compound; case; theory; remark; result
Si0.5Ge0.5(100)-(2×1), with one H on each dimer atom; reaction Si-H* + MoO2Cl2 → Si-Cl* + MoHO2Cl, 1.22 nm² cell; r2SCAN+rVV10; "not checked against measurements; one random arrangement of the alloy"; "reaction energy (from the separated reactants to the adsorbed products) 0.05 eV; reaction energy (from the separated reactants to the separated products) 0.53 eV; desorption energy of the gaseous product 0.49 eV"
pristine Cu(111); "reaction [C4H9S]* + CoCp(CO)2 → C5H5* + [C4H9S]Co(CO)2 (CoCp(CO)2 = dicarbonyl(cyclopentadienyl)cobalt) at a full inhibitor layer of butanethiol (bound by BuSH → C4H9S* + ½ H2; 6.1 per nm²), 1.48 nm² cell"; r2SCAN+rVV10; "not checked against measurements; an inhibitor lifts off the surface, over an unknown barrier; from a constrained structure, not a true saddle; its electronic state is in doubt"; "transition-state energy (relative to the separated reactants) 3.25 eV; activation barrier (from the adsorbed state) 3.62 eV"